First-principles data

* Pt₄Ni₂Fe₃ (space group Imm2): EAM (force field) modulus of rigidity (Hill average) 51.96 GPa, E_VRH 143.2 GPa, frequency of the highest optical mode at Γ in the computed cell 254.2 cm⁻¹, formation energy referenced to the I4/mmm phases of Fe₅Pt₄ and Ni₅Pt₄ -4.532 meV per atom, Hill-averaged Poisson ratio 0.378, polycrystalline longitudinal sound velocity 4.105 km/s
* InCsBr₃ (space group P-1): DFT-PBEsol modulus of rigidity (Hill average) 3.88 GPa, E_VRH 10.16 GPa, Hill-averaged Poisson ratio 0.308, polycrystalline longitudinal sound velocity 1.899 km/s, transverse acoustic velocity v_T in polycrystalline form 1.000 km/s
* wolframite-type GaTaO4 (space group P2/c): Hartree-Fock+SOC modulus of rigidity (Hill average) 115.2 GPa, E_VRH 300.0 GPa, Hill-averaged Poisson ratio 0.302
* CoFe₅Mn₂ (space group P-6m2): MEAM (force field) modulus of rigidity (Hill average) 47.10 GPa, E_VRH 129.4 GPa, C11 237.5 GPa, C12 145.5 GPa, C13 123.0 GPa, C33 276.5 GPa
* HfTiS4 (space group Imma): DFT-PBEsol modulus of rigidity (Hill average) 30.95 GPa, E_VRH 76.52 GPa, frequency of the highest optical mode at Γ in the computed cell 347.3 cm⁻¹, Hill-averaged Poisson ratio 0.236, polycrystalline longitudinal sound velocity 4.314 km/s, transverse acoustic velocity v_T in polycrystalline form 2.536 km/s
* InZn₂NaS₄ (space group Cm): DFT-r2SCAN modulus of rigidity (Hill average) 13.23 GPa, E_VRH 36.52 GPa, frequency of the highest optical mode at Γ in the computed cell 346.5 cm⁻¹, Hill-averaged Poisson ratio 0.380, polycrystalline longitudinal sound velocity 4.325 km/s, transverse acoustic velocity v_T in polycrystalline form 1.903 km/s
* Hg₆CdSeS₆ (space group Imm2): DFT-r2SCAN modulus of rigidity (Hill average) 14.65 GPa, E_VRH 40.49 GPa, Hill-averaged Poisson ratio 0.382, polycrystalline longitudinal sound velocity 3.280 km/s, transverse acoustic velocity v_T in polycrystalline form 1.434 km/s, Debye temperature from elastic wave velocities 161.8 K
* Cu₃PtYLa₃ (space group Pmm2): MACE-MPA-0 (machine-learned potential) modulus of rigidity (Hill average) 14.54 GPa, E_VRH 39.75 GPa, frequency of the highest optical mode at Γ in the computed cell 130.8 cm⁻¹, formation energy referenced to the Pmm2 phases of Y₄PtCu₃ and La₄PtCu₃ 11.45 meV per atom, Hill-averaged Poisson ratio 0.367, polycrystalline longitudinal sound velocity 3.034 km/s
* HgMgS₂ (space group Cm): DFT-r2SCAN modulus of rigidity (Hill average) 21.61 GPa, E_VRH 56.95 GPa, Hill-averaged Poisson ratio 0.318, polycrystalline longitudinal sound velocity 3.865 km/s, transverse acoustic velocity v_T in polycrystalline form 1.998 km/s
* Mn₅Nb₄Ta (space group P4/mmm): PET-OMat-S (machine-learned potential) modulus of rigidity (Hill average) 91.60 GPa, E_VRH 240.2 GPa, C11 395.0 GPa, C12 121.4 GPa, C13 121.1 GPa, C33 393.4 GPa
* MgNi2In4 (space group R-3m): MACE-MPA-0 (machine-learned potential) modulus of rigidity (Hill average) 25.28 GPa, E_VRH 65.57 GPa, C11 91.43 GPa, C12 37.16 GPa, C13 35.18 GPa, C33 86.80 GPa
* VKCl₆ (space group F-43m): PET-OMat-S (machine-learned potential) modulus of rigidity (Hill average) 3.39 GPa, E_VRH 8.77 GPa, C11 10.61 GPa, C12 5.40 GPa, C44 4.04 GPa, Hill-averaged Poisson ratio 0.295
* CoMn₈ (space group I4/mmm): MEAM (force field) (remark: not the ground state) modulus of rigidity (Hill average) 42.07 GPa, E_VRH 115.0 GPa, C11 212.3 GPa, C12 88.90 GPa, C13 128.9 GPa, C33 172.7 GPa
* CoFeCuGe₂ (space group Pmma): SevenNet-0 (machine-learned potential) modulus of rigidity (Hill average) 47.09 GPa, E_VRH 126.5 GPa, Hill-averaged Poisson ratio 0.343
* RuPt5Pd4 (space group P4/mmm): PET-OMAD-S (machine-learned potential) modulus of rigidity (Hill average) 75.69 GPa, E_VRH 205.8 GPa, C11 383.8 GPa, C12 154.9 GPa, C13 204.2 GPa, C33 306.5 GPa
* Cu₃CaSiGe₃O₁₂ (space group R-3): DFT-r2SCAN modulus of rigidity (Hill average) 149.4 GPa, E_VRH 372.2 GPa, maximum atom-resolved spin moment 0.685 μ_B, formation energy referenced to the Im-3 phases of CaCu₃Ge₄O₁₂ and CaCu₃Si₄O₁₂ 5.867 meV per atom, Hill-averaged Poisson ratio 0.246, polycrystalline longitudinal sound velocity 8.540 km/s